First-principles data

* AgSnBi (P4₂/mmc): HSE12+SOC (remark: doubtful: it includes the strain energy of another functional's geometry) energy relative to the F-43m order -7.683 meV/atom
* DyCuPb (P4/nmm): HISS (remark: doubtful: it includes the strain energy of another functional's geometry) energy relative to the F-43m order -263.4 meV/atom
* MgScRhPt (P4₂/mmc): RPA@r2SCAN energy relative to the F-43m order 0.716 meV/atom
* LiScPdGe (P4₂22): LDA (remark: doubtful: it includes the strain energy of another functional's geometry) energy relative to the F-43m order 321.4 meV/atom
* MgZrCoIn (P4₂22): r²SCAN (remark: doubtful: it includes the strain energy of another functional's geometry) energy relative to the F-43m order 153.4 meV/atom
* BaSrCaFeO6 (P42/mmc): HSE06 (remark: doubtful: it includes the strain energy of another functional's geometry) energy relative to the F-43m order -3.212 meV/atom
* MgMnCoPt (P42/mmc): MACE-MPA-0 (machine-learned potential) energy relative to the F-43m order 24.16 meV/atom
* MoMnAs (P4̄3m): LDA (remark: doubtful: it includes the strain energy of another functional's geometry) energy relative to the F-43m order 248.3 meV/atom
* ReNiSn (P4̄3m): rMS-RPBEl (remark: doubtful: it includes the strain energy of another functional's geometry) energy relative to the F-43m order -68.89 meV/atom
* LiNbIrAl (P4₂/mmc): RPA@r2SCAN energy relative to the F-43m order 152.3 meV/atom
* ZrNH (P4₂/mmc): RPA@r2SCAN energy relative to the F-43m order 278.9 meV/atom
* HfIrSb (P4/nmm): r²SCAN energy relative to the F-43m order 358.4 meV/atom
* KRbNaHoF₆ (P4/nmm): r²SCAN (remark: doubtful: it includes the strain energy of another functional's geometry) energy relative to the F-43m order 57.20 meV/atom
* NaBaCdSb (P42/mmc): r2SCAN+SOC (remark: doubtful: it includes the strain energy of another functional's geometry) energy relative to the F-43m order 103.7 meV/atom
* LiNbCoAl (P4̄3m): MS0 (remark: doubtful: it includes the strain energy of another functional's geometry) energy relative to the F-43m order 193.1 meV/atom